Calculated properties

* Be2GeSiAs4 [No. 82]: DFT (r2SCAN) heat of formation -0.27 eV/atom